InGaSb2 (Cm), R3m order
functional: PBE+D3
remark: doubtful: it includes the strain energy of another functional's geometry
energy relative to the P1 order: 8.326 meV/atom